Crystal; System; Theory; Remark; Harm. freq. [cm^-1]
HfO2(-111) (monoclinic, hydroxylated, terminal OH 2.3/nm², bridging OH 2.3/nm²); "band of the symmetric C-H stretch of CH3 bonded to C (mixed with the symmetric C-H stretch of CH2 bonded to two C; one mode per cell) at the reacting site after the step O-H* + Si(nPr)Cl3 → O-Si(nPr)Cl2* + HCl, 1.3 nm² cell"; rev-vdW-DF2; "such values missed their lab check in r2SCAN+rVV10; the product may have lower forms"; 2929